First-principles data

1. t-Te, (0001) surface, 17.9-Å-thick slab: PBE surface energy 0.41 J/m²
2. Nb2Cr2CN (P4mm), Zr_Nb center (next to 4 C and 1 N), 1 of 8 replaced: PBEsol density of states within about 0.4 eV of the Fermi level 0.490 states/eV per atom
3. Co (Fm-3m), (110) surface, 6.2-Å-thick slab: LDA work function 4.90 eV [expt.: Co (fcc, Fm-3m): work function = 5 eV]
4. zircon-type LuPO4, (110) surface, 4.8-Å-thick slab: HSE06@PBE calculated smallest direct gap 6.103 eV [expt.: bulk LuPO4 (I41/amd): band gap = 8.27 eV (approximate)]
5. Al2SeS (Pmn2_1), (100) surface, 3.7-Å-thick slab: LDA (remark: doubtful: it includes the strain energy of another functional's geometry) surface energy 0.58 J/m²
6. MgCdZn3O5 (R3m): PBE energy of formation -1.56 eV per atom
7. MoMn2Si (Fm-3m), Mn_Si^× center, supercell size: 32 atoms: rev-vdW-DF2 density of states within about 0.4 eV of the Fermi level 0.574 states/eV per atom, spin polarisation near the Fermi level 8.97 %, net spin moment of the cell 1.191 μB, largest spin moment on one atom 1.351 μB
8. Cu15Al4 (P4/mmm), Li_Cu center (site 5 of 6), x_Li = 6.67%: r2SCAN+rVV10 density of states within about 0.4 eV of the Fermi level 0.293 states/eV per atom